We ran HSE06 on tetragonal scheelite BiO₄V and found that its hole Fermi surface complexity factor (HSE06) is 6.5, its minimum effective mass of holes over all directions at the HSE06 level is 1.07 m₀, its largest eigenvalue of the HSE06 hole effective mass tensor is 1.62 m₀, its smallest HSE06 direct gap between the top two valence bands near the band edge is 0.63 eV, its assured hole complexity factor calculated with the HSE06 hybrid functional is 6.5 and its assured DOS mass md* for holes from HSE06 is 4.19 m₀.

We ran HSE06 on NaLiCa4Sb2O2 (space group P-4m2) and found that its hole Fermi surface complexity factor (HSE06) is 2.4, its minimum effective mass of holes over all directions at the HSE06 level is 0.21 m₀, its largest eigenvalue of the HSE06 hole effective mass tensor is 8.38 m₀, its smallest HSE06 direct gap between the top two valence bands near the band edge is 0.33 eV, its assured hole complexity factor calculated with the HSE06 hybrid functional is 2.4 and its assured DOS mass md* for holes from HSE06 is 0.55 m₀.

We ran HSE06 on Ag₃HgO₄V (space group P1, No. 1) and found that its hole Fermi surface complexity factor (HSE06) is 1.3, its minimum effective mass of holes over all directions at the HSE06 level is 0.49 m₀, its largest eigenvalue of the HSE06 hole effective mass tensor is 2.00 m₀, its smallest HSE06 direct gap between the top two valence bands near the band edge is 0.05 eV, its assured hole complexity factor calculated with the HSE06 hybrid functional is 1.3 and its assured DOS mass md* for holes from HSE06 is 1.03 m₀.

When GeS (space group R3m, No. 160) is calculated with HSE06, the hole Fermi surface complexity factor (HSE06) is 4.5, the minimum effective mass of holes over all directions at the HSE06 level is 0.39 m₀, the largest eigenvalue of the HSE06 hole effective mass tensor is 0.82 m₀, the smallest HSE06 direct gap between the top two valence bands near the band edge is 2.89 eV, the assured hole complexity factor calculated with the HSE06 hybrid functional is 4.5 and the assured DOS mass md* for holes from HSE06 is 1.28 m₀.

We ran HSE06 on NbO₁₀V₃ (space group P4̄m2, No. 115) and found that its hole Fermi surface complexity factor (HSE06) is 1.0, its minimum effective mass of holes over all directions at the HSE06 level is 2.10 m₀, its largest eigenvalue of the HSE06 hole effective mass tensor is 3.03 m₀, its smallest HSE06 direct gap between the top two valence bands near the band edge is 0.75 eV, its assured hole complexity factor calculated with the HSE06 hybrid functional is 1.0 and its assured DOS mass md* for holes from HSE06 is 2.28 m₀.

When HNaS (space group P4/nmm, No. 129) is calculated with HSE06, the hole Fermi surface complexity factor (HSE06) is 4.2, the minimum effective mass of holes over all directions at the HSE06 level is 1.14 m₀, the largest eigenvalue of the HSE06 hole effective mass tensor is 5.95 m₀, the smallest HSE06 direct gap between the top two valence bands near the band edge is 0.06 eV, the assured hole complexity factor calculated with the HSE06 hybrid functional is 2.3 and the assured DOS mass md* for holes from HSE06 is 2.61 m₀.

When BeCN₂ (space group Amm2, No. 38) is calculated with HSE06, the hole Fermi surface complexity factor (HSE06) is 7.4, the minimum effective mass of holes over all directions at the HSE06 level is 0.40 m₀, the smallest HSE06 direct gap between the top two valence bands near the band edge is 0.76 eV, the assured hole complexity factor calculated with the HSE06 hybrid functional is 3.6 and the assured DOS mass md* for holes from HSE06 is 2.11 m₀.

We ran HSE06 on Cs₂I₆Te (space group Fm3̄m, No. 225) and found that its hole Fermi surface complexity factor (HSE06) is 3.8, its minimum effective mass of holes over all directions at the HSE06 level is 1.55 m₀, its largest eigenvalue of the HSE06 hole effective mass tensor is 1.55 m₀, its smallest HSE06 direct gap between the top two valence bands near the band edge is 0.00 eV, its assured hole complexity factor calculated with the HSE06 hybrid functional is 3.8 and its assured DOS mass md* for holes from HSE06 is 3.81 m₀.

When In₂N₄W (space group Fd3̄m, No. 227) is calculated with HSE06, the hole Fermi surface complexity factor (HSE06) is 1.7, the minimum effective mass of holes over all directions at the HSE06 level is 0.73 m₀, the largest eigenvalue of the HSE06 hole effective mass tensor is 0.73 m₀, the smallest HSE06 direct gap between the top two valence bands near the band edge is 0.02 eV, the assured hole complexity factor calculated with the HSE06 hybrid functional is 1.7 and the assured DOS mass md* for holes from HSE06 is 1.03 m₀.

When W3MoSe8 (space group P-6m2) is calculated with HSE06, the hole Fermi surface complexity factor (HSE06) is 2.5, the minimum effective mass of holes over all directions at the HSE06 level is 0.49 m₀, the largest eigenvalue of the HSE06 hole effective mass tensor is 4.57 m₀, the smallest HSE06 direct gap between the top two valence bands near the band edge is 0.00 eV, the assured hole complexity factor calculated with the HSE06 hybrid functional is 0.9 and the assured DOS mass md* for holes from HSE06 is 0.84 m₀.